Within PET-OMat-S (machine-learned potential), As3GaIn3Sb (Pm, No. 6) (-1.5% strain applied along the [001] axis) is found to have an energy difference ΔE with respect to the unstrained lattice of 1.388 meV per atom and a uniaxial stress (tension positive) of -0.987 GPa.
Mg2CdZnO4 (P-4m2) (-0.5% uniaxial strain along [001]) was studied in optPBE-vdW, where its energy difference ΔE with respect to the unstrained lattice equals 0.057 meV per atom and its uniaxial stress (tension positive) equals -0.233 GPa.
O1-NiO2 (P-3m1) (+1.5% uniaxial strain along [1-100], other dimensions held) was studied in r2SCAN+D3(BJ), where its energy difference ΔE with respect to the unstrained lattice equals 2.362 meV per atom and its uniaxial stress (tension positive) equals 5.635 GPa.
Within r²SCAN, AgF6Na (R-3, No. 148) (+2% strain applied along the [1-100] axis) is found to have an energy difference ΔE with respect to the unstrained lattice of 0.219 meV per atom and a uniaxial stress (tension positive) of 0.253 GPa.
Within HSE12s, IrLu (P63/mmc, No. 194) (-2.4% strain applied along the [0001] axis) (remark: doubtful) is found to have an energy difference ΔE with respect to the unstrained lattice of 3.196 meV per atom.
Within r²SCAN, rock-salt CaO (under biaxial strain of +1% in the (110) plane) is found to have an energy difference ΔE with respect to the unstrained lattice of 1.922 meV per atom and a mean in-plane stress σ_∥ (positive = tensile) of 2.449 GPa.
L10 AuCu (-2% strain applied along the [100] axis) was studied in r²SCAN (remark: doubtful), where its energy difference ΔE with respect to the unstrained lattice equals 2.576 meV per atom.
Within PET-MAD-S 1.6+D3(BJ) (machine-learned potential), BSi2As (I-42d) (+1.5% biaxial strain in the (001) plane, other dimensions held) is found to have an energy difference ΔE with respect to the unstrained lattice of 5.377 meV per atom and a mean in-plane stress σ_∥ (positive = tensile) of 3.504 GPa.